GGA-PBE gives ScVCrB6 in #51 a density of 4.58 g/cm³, an energy above competing phases of 13 meV/atom, a cohesive energy of 6.39 eV/atom and a states at Fermi level of 0.32 per eV per atom. r2SCAN+rVV10 gives Cs2HgPdI6 in I4/mmm a density of 5.44 g/cm³ and a cohesive energy of 2.47 eV/atom. r2SCAN meta-GGA predicts that Cs3Au3Sb2 in #217 has a density of 6.99 g/cm³, an energy above competing phases of 187 meV/atom and a cohesive energy of 2.57 eV/atom. r2SCAN meta-GGA predicts that La2AgAl in #123 has a density of 6.20 g/cm³, a cohesive energy of 3.92 eV/atom and a states at Fermi level of 0.807 per eV per atom. r2SCAN meta-GGA gives CeAl2 in Fd-3m a density of 5.09 g/cm³. Experimentally, it has a density of 4.924 g/cm³ (X-ray density). GGA-PBE gives bismuth selenochloride in #62 a density of 5.59 g/cm³, an energy above competing phases of 19 meV/atom and a cohesive energy of 2.87 eV/atom. r2SCAN meta-GGA gives YFeCo in Imma a density of 7.00 g/cm³, an energy above competing phases of 72 meV/atom, a cohesive energy of 4.58 eV/atom and a states at Fermi level of 0.51 per eV per atom. GGA-PBE gives magnesium hexafluorotitanate in #225 a density of 2.62 g/cm³, an energy above competing phases of -63 meV/atom and a cohesive energy of 5.20 eV/atom. r2SCAN meta-GGA gives cubic lanthanum trihydride a density of 5.45 g/cm³, an energy above competing phases of -29 meV/atom and a cohesive energy of 3.41 eV/atom. When LaH3 (Fm-3m) is measured, the density is 5.26 g/cm³. r2SCAN meta-GGA predicts that KCu2Te2 in #160 (no spin) has a density of 5.30 g/cm³, a cohesive energy of 3.09 eV/atom and a states at Fermi level of 0.59 per eV per atom. r2SCAN+rVV10 gives Li2Pb2S3 in #15 a density of 5.33 g/cm³, an energy above competing phases of 113 meV/atom and a cohesive energy of 3.59 eV/atom. r2SCAN+rVV10 predicts that Eu3GeS4Br2 in #146 has a density of 4.79 g/cm³, an energy above competing phases of 138 meV/atom and a cohesive energy of 4.35 eV/atom.